DFT results

| Crystal | Symmetry | System | expt. | Theory | Remark | Result |
|---|---|---|---|---|---|---|
| Ga₃Al₂PAs₄ | R3m | -2.4% uniaxial strain parallel to [112̄0] | - | hybrid DFT (HSE06) | - | calculated band gap 1.83 eV |
| Ti₆C | P3̄1m | constrained to the Ti₆N lattice | - | r2SCAN+rVV10 | - | calculated band gap 0.00 eV |
| Ta₄AlGa₃B₄ | Cm | - | - | DFT (PBEsol) | doubtful: it relaxed to a cell whose proportions differ from the given one's by over 8% | electronic DOS in a window of about ±0.4 eV centered on the Fermi energy 0.357 states/eV per atom; polycrystalline shear modulus in the Voigt-Reuss-Hill approximation 120.8 GPa; E_Hill 302.1 GPa; maximum phonon frequency at Γ (simulation cell) 837.6 cm-1; mixing energy relative to TaAlB and TaGaB in the Cmcm structure -1.602 meV/atom; isotropic Poisson ratio (VRH) 0.251 |
| Cu₃BiSe₄ | C2/m | - | - | DFT (r2SCAN) | - | V/N 20.5 Å3/atom |
| In₅N₂PSbAs | Cm | - | - | DFT (r2SCAN) | - | calculated band gap 0.00 eV |
| TaPd2 | Immm | -2.25% biaxial strain in the (100) plane, other dimensions held | - | WC | - | electronic DOS in a window of about ±0.2 eV centered on the Fermi energy 0.561 states/eV per atom; average electron speed at the Fermi level 5.199 10⁵ m/s |
| MgBeSbH | P3m1 | - | - | PET-OMAD-S (machine-learned potential) | - | V/N 15.0 Å3/atom |
| zirconium triselenide | P2₁/m | biaxially strained by -1.5% in the (001) plane | - | r2SCAN+D3(BJ) | - | longest Zr–X distance (X = first-shell neighbor) 2.851 Å; strain perpendicular to the (001) plane 0.781 % |
| Hf₃Co₄Zn | R3̄m | - | - | DFT (PBEsol) | - | electronic DOS in a window of about ±0.2 eV centered on the Fermi energy 0.548 states/eV per atom; degree of spin polarisation around EF 28.27 %; polycrystalline shear modulus in the Voigt-Reuss-Hill approximation 66.86 GPa; E_Hill 177.7 GPa; c11 271.8 GPa; c12 131.2 GPa |
| MAX-phase Ta₂GaC | - | - | - | DFT (PBEsol) | - | V/N 14.0 Å3/atom |
| Au4Ga3 | I4/mmm | - | - | hybrid DFT (HSE06) | - | V/N 17.4 Å3/atom |
| Zr₄CP₃ | Pm3̄m | - | - | DFT (LDA) | - | electronic DOS in a window of about ±0.4 eV centered on the Fermi energy 0.407 states/eV per atom |
| Pt₂CuAu | I4/mmm | constrained to the Pt₂CuZn lattice | - | OFR2 | - | electronic DOS in a window of about ±0.2 eV centered on the Fermi energy 1.015 states/eV per atom; average electron speed at the Fermi level 3.445 10⁵ m/s |
| Sr₂SeH₂ | I4/mmm | shear strain of +6.75% between the [110] and [001] directions | - | PBE0 | - | calculated band gap 3.82 eV |
| Ti₃ZnIn₂ | P4/mmm | - | - | DFT (r2SCAN) | - | lattice parameter a 2.946 Å; c-axis lattice parameter 12.23 Å; density ρ 6.861 g cm⁻³; average nearest-neighbor distance 2.846 Å; average distance between In and its 12 nearest neighbours 2.984 Å |
| cubic barium difluoride | Fm3̄m | - | smallest direct gap = 11.0 eV (fluorite, single crystal, Γ15-Γ1 interband transition, above exciton peak, reflection spectra) | GLLB-SC | - | calculated lowest direct bandgap 12.70 eV |